DFT results

| compound | space group | functional | remark | ω_max(Γ) [cm⁻¹] |
|---|---|---|---|---|
| In₃Ru₂Sc₃ | No. 189 | GGA-PBEsol | without LO-TO splitting | 242 |